Task: estimate the PBEsol result for trigonal Co₃AlNi₂ (P3m1).
Answer: elastic constant C13 115.4 GPa, elastic constant C33 403.8 GPa, elastic constant C44 89.52 GPa, largest single-site spin moment (m_max) 1.680 Bohr magnetons, Poisson's ratio (Voigt–Reuss–Hill average) 0.296 and longitudinal sound speed in the polycrystalline material 6.357 km s⁻¹

Q: What does PBEsol give for hexagonal NaSrP (P-62m)?
A: The elastic constant C13 is 21.55 GPa, the elastic constant C33 is 89.41 GPa, the elastic constant C44 is 33.15 GPa, the Poisson's ratio (Voigt–Reuss–Hill average) is 0.199, the longitudinal sound speed in the polycrystalline material is 5.073 km s⁻¹ and the polycrystalline transverse sound velocity is 3.110 km s⁻¹.

Task: estimate the HSE06 result for Hf2CuIn (P4/mmm).
Answer: elastic constant C13 108.9 GPa, elastic constant C33 131.6 GPa, elastic constant C44 52.87 GPa, Poisson's ratio (Voigt–Reuss–Hill average) 0.362, longitudinal sound speed in the polycrystalline material 3.740 km s⁻¹ and polycrystalline transverse sound velocity 1.738 km s⁻¹

Task: estimate the r2SCAN result for trigonal YSc₂Al₃N₆ (P3m1).
Answer: elastic constant C13 87.26 GPa, elastic constant C33 528.7 GPa, elastic constant C44 151.3 GPa, Poisson's ratio (Voigt–Reuss–Hill average) 0.228, longitudinal sound speed in the polycrystalline material 9.564 km s⁻¹ and polycrystalline transverse sound velocity 5.678 km s⁻¹

Task: estimate the PBEsol result for rhombohedral LaPdAuAg (R3m).
Answer: elastic constant C13 62.59 GPa, elastic constant C33 105.2 GPa, elastic constant C44 25.33 GPa, Drude ħω_p (rms average over x, y and z) 4.259 eV, ωp (basal plane) 4.785 eV and ωp ∥ c 2.938 eV

Q: What does PBEsol give for tetragonal ordered AlAs₀.₇₅Sb₀.₂₅ (P-4m2)?
A: The elastic constant C13 is 50.30 GPa, the elastic constant C33 is 98.29 GPa, the elastic constant C44 is 46.11 GPa, the Poisson's ratio (Voigt–Reuss–Hill average) is 0.271, the calculated Vickers hardness (empirical relation) is 5.450 GPa and the longitudinal sound speed in the polycrystalline material is 5.441 km s⁻¹.

Task: estimate the PBEsol result for tetragonal Ra₄SrO₅ (I4/m).
Answer: elastic constant C13 42.59 GPa, elastic constant C33 119.0 GPa, elastic constant C44 31.19 GPa, Poisson's ratio (Voigt–Reuss–Hill average) 0.288, longitudinal sound speed in the polycrystalline material 3.733 km s⁻¹ and polycrystalline transverse sound velocity 2.035 km s⁻¹

Q: What does LDA give for trigonal ordered LiNbSe₁.₅Te₀.₅ (P3m1)?
A: The elastic constant C13 is 39.39 GPa, the elastic constant C33 is 105.0 GPa, the elastic constant C44 is 45.06 GPa, the Poisson's ratio (Voigt–Reuss–Hill average) is 0.222, the longitudinal sound speed in the polycrystalline material is 4.624 km s⁻¹ and the polycrystalline transverse sound velocity is 2.766 km s⁻¹.

Task: estimate the PBEsol result for tetragonal Sr₂MnO₂F₂ (I4/mmm) (remark: not the ground state).
Answer: elastic constant C13 62.61 GPa, elastic constant C33 143.7 GPa, elastic constant C44 47.12 GPa, Poisson's ratio (Voigt–Reuss–Hill average) 0.263, longitudinal sound speed in the polycrystalline material 5.885 km s⁻¹ and polycrystalline transverse sound velocity 3.336 km s⁻¹

Task: estimate the PBEsol result for rhombohedral ordered In₀.₂Al₀.₈P₀.₂As₀.₈ (R3m).
Answer: elastic constant C13 38.41 GPa, elastic constant C33 138.1 GPa, elastic constant C44 32.32 GPa, Poisson's ratio (Voigt–Reuss–Hill average) 0.277, calculated Vickers hardness (empirical relation) 5.603 GPa and longitudinal sound speed in the polycrystalline material 5.534 km s⁻¹

Task: estimate the PBEsol result for Y2ZnGa (P4/mmm).
Answer: elastic constant C13 54.48 GPa, elastic constant C33 105.9 GPa, elastic constant C44 57.45 GPa, Drude ħω_p (rms average over x, y and z) 3.453 eV, ωp (basal plane) 3.604 eV and ωp ∥ c 3.130 eV

Q: What does HSE06 give for Ni2CuAl (P4/mmm)?
A: The elastic constant C13 is 158.3 GPa, the elastic constant C33 is 212.4 GPa, the elastic constant C44 is 134.0 GPa, the Poisson's ratio (Voigt–Reuss–Hill average) is 0.304, the longitudinal sound speed in the polycrystalline material is 6.052 km s⁻¹ and the polycrystalline transverse sound velocity is 3.214 km s⁻¹.

Q: What does PBEsol give for tetragonal ordered Ba₀.₅Ca₀.₅FBr (P4mm)?
A: The elastic constant C13 is 33.97 GPa, the elastic constant C33 is 46.95 GPa, the elastic constant C44 is 21.09 GPa, the Poisson's ratio (Voigt–Reuss–Hill average) is 0.299, the longitudinal sound speed in the polycrystalline material is 3.796 km s⁻¹ and the polycrystalline transverse sound velocity is 2.034 km s⁻¹.

Q: What does PBEsol give for trigonal K₂SiH₆?
A: The elastic constant C13 is 7.62 GPa, the elastic constant C33 is 30.07 GPa, the elastic constant C44 is 10.65 GPa, the Poisson's ratio (Voigt–Reuss–Hill average) is 0.219, the longitudinal sound speed in the polycrystalline material is 4.799 km s⁻¹ and the polycrystalline transverse sound velocity is 2.878 km s⁻¹.

Task: estimate the HSE06 result for trigonal Ca₃Se₂Te (P-3m1).
Answer: elastic constant C13 29.87 GPa, elastic constant C33 80.37 GPa, elastic constant C44 36.77 GPa, Poisson's ratio (Voigt–Reuss–Hill average) 0.227, longitudinal sound speed in the polycrystalline material 4.715 km s⁻¹ and polycrystalline transverse sound velocity 2.801 km s⁻¹

Q: What does HSE06 give for tetragonal Hf₂AgCu (P4mm)?
A: The elastic constant C13 is 100.6 GPa, the elastic constant C33 is 164.4 GPa, the elastic constant C44 is 68.70 GPa, the Poisson's ratio (Voigt–Reuss–Hill average) is 0.299, the longitudinal sound speed in the polycrystalline material is 4.075 km s⁻¹ and the polycrystalline transverse sound velocity is 2.184 km s⁻¹.

Task: estimate the PBEsol result for tetragonal ordered Mg₀.₅Hg₀.₂₅Zn₀.₂₅Se (P-4m2).
Answer: elastic constant C13 45.33 GPa, elastic constant C33 64.77 GPa, elastic constant C44 22.90 GPa, Poisson's ratio (Voigt–Reuss–Hill average) 0.355, longitudinal sound speed in the polycrystalline material 3.828 km s⁻¹ and polycrystalline transverse sound velocity 1.815 km s⁻¹

Task: estimate the PBEsol result for RbMg4Bi3 (P4/mmm).
Answer: elastic constant C13 10.61 GPa, elastic constant C33 32.35 GPa, elastic constant C44 5.16 GPa, Poisson's ratio (Voigt–Reuss–Hill average) 0.293, longitudinal sound speed in the polycrystalline material 2.621 km s⁻¹ and polycrystalline transverse sound velocity 1.417 km s⁻¹

Q: What does PBEsol give for trigonal IrPt₂ (P-3m1)?
A: The elastic constant C13 is 227.2 GPa, the elastic constant C33 is 518.4 GPa, the elastic constant C44 is 123.6 GPa, the Poisson's ratio (Voigt–Reuss–Hill average) is 0.339, the longitudinal sound speed in the polycrystalline material is 4.653 km s⁻¹ and the polycrystalline transverse sound velocity is 2.299 km s⁻¹.

Q: What does PBEsol give for tetragonal HfTiZnIn (P4mm)?
A: The elastic constant C13 is 89.93 GPa, the elastic constant C33 is 157.5 GPa, the elastic constant C44 is 82.20 GPa, the Drude ħω_p (rms average over x, y and z) is 3.716 eV, the ωp (basal plane) is 4.256 eV and the direction-averaged resistivity scaling figure of merit (ρ0λ) is 12.70 10⁻¹⁶ Ω m².

Task: estimate the HSE06 result for TaRuGe (P-6m2).
Answer: elastic constant C13 103.4 GPa, elastic constant C33 452.0 GPa, elastic constant C44 72.49 GPa, Poisson's ratio (Voigt–Reuss–Hill average) 0.320, longitudinal sound speed in the polycrystalline material 5.415 km s⁻¹ and polycrystalline transverse sound velocity 2.787 km s⁻¹

Task: estimate the r2SCAN result for InGa2Al2As5 (I-4m2).
Answer: elastic constant C13 51.65 GPa, elastic constant C33 108.7 GPa, elastic constant C44 51.75 GPa, Poisson's ratio (Voigt–Reuss–Hill average) 0.256, calculated Vickers hardness (empirical relation) 6.208 GPa and longitudinal sound speed in the polycrystalline material 5.140 km s⁻¹

Task: estimate the PBEsol result for tetragonal Fe₆TlGe (P4/mmm).
Answer: elastic constant C13 173.7 GPa, elastic constant C33 214.9 GPa, elastic constant C44 115.3 GPa, largest single-site spin moment (m_max) 2.459 Bohr magnetons, Poisson's ratio (Voigt–Reuss–Hill average) 0.341 and longitudinal sound speed in the polycrystalline material 5.218 km s⁻¹

Task: estimate the BEEF-vdW result for SnGeSeTe (R3m).
Answer: elastic constant C13 16.92 GPa, elastic constant C33 24.22 GPa, elastic constant C44 19.11 GPa, Poisson's ratio (Voigt–Reuss–Hill average) 0.238, longitudinal sound speed in the polycrystalline material 2.963 km s⁻¹ and polycrystalline transverse sound velocity 1.738 km s⁻¹

Task: estimate the PBEsol result for CdLaLuSiO6 (R3).
Answer: elastic constant C13 88.27 GPa, elastic constant C33 239.5 GPa, elastic constant C44 45.75 GPa, Poisson's ratio (Voigt–Reuss–Hill average) 0.335, longitudinal sound speed in the polycrystalline material 5.491 km s⁻¹ and polycrystalline transverse sound velocity 2.736 km s⁻¹

Q: What does PBEsol give for rhombohedral Ca₂TlIO₆ (R3)?
A: The elastic constant C13 is 54.92 GPa, the elastic constant C33 is 105.3 GPa, the elastic constant C44 is 28.67 GPa, the Poisson's ratio (Voigt–Reuss–Hill average) is 0.332, the longitudinal sound speed in the polycrystalline material is 4.665 km s⁻¹ and the polycrystalline transverse sound velocity is 2.339 km s⁻¹.

Q: What does HSE06 give for rhombohedral ordered Sr₀.₅Ba₀.₅Br (R-3m)?
A: The elastic constant C13 is 13.35 GPa, the elastic constant C33 is 24.63 GPa, the elastic constant C44 is 4.15 GPa, the Poisson's ratio (Voigt–Reuss–Hill average) is 0.357, the longitudinal sound speed in the polycrystalline material is 2.614 km s⁻¹ and the polycrystalline transverse sound velocity is 1.234 km s⁻¹.

Q: What does PBEsol give for CdZn4S3Se2 (R3m)?
A: The elastic constant C13 is 42.56 GPa, the elastic constant C33 is 130.8 GPa, the elastic constant C44 is 22.52 GPa, the Poisson's ratio (Voigt–Reuss–Hill average) is 0.323, the longitudinal sound speed in the polycrystalline material is 4.624 km s⁻¹ and the polycrystalline transverse sound velocity is 2.366 km s⁻¹.

Task: estimate the PBEsol result for trigonal Ca₂MgO₃ (P-3m1).
Answer: elastic constant C13 67.21 GPa, elastic constant C33 252.4 GPa, elastic constant C44 85.92 GPa, Poisson's ratio (Voigt–Reuss–Hill average) 0.235, longitudinal sound speed in the polycrystalline material 8.195 km s⁻¹ and polycrystalline transverse sound velocity 4.823 km s⁻¹

Task: estimate the HISS result for rhombohedral CsBiIn₂Br₆ (R3).
Answer: elastic constant C13 9.69 GPa, elastic constant C33 13.49 GPa, elastic constant C44 3.99 GPa and Poisson's ratio (Voigt–Reuss–Hill average) 0.433

Q: What does PBEsol give for tetragonal BeZn₂CdSe₄ (P-42m)?
A: The elastic constant C13 is 51.83 GPa, the elastic constant C33 is 85.75 GPa, the elastic constant C44 is 36.58 GPa, the Poisson's ratio (Voigt–Reuss–Hill average) is 0.312, the longitudinal sound speed in the polycrystalline material is 4.358 km s⁻¹ and the polycrystalline transverse sound velocity is 2.276 km s⁻¹.

Q: What does HSEsol give for trigonal B₂NP (P3m1)?
A: The elastic constant C13 is 63.22 GPa, the elastic constant C33 is 710.9 GPa, the elastic constant C44 is 185.1 GPa, the Poisson's ratio (Voigt–Reuss–Hill average) is 0.159, the calculated Vickers hardness (empirical relation) is 32.06 GPa and the longitudinal sound speed in the polycrystalline material is 12.73 km s⁻¹.